Compound  Space group  Case  Theory  N(E) within ~0.4 eV of EF [states/eV per atom]
ZrV4W  F-43m  neutral V-on-W antisite, 24-atom cell  DFT (PBEsol)  1.345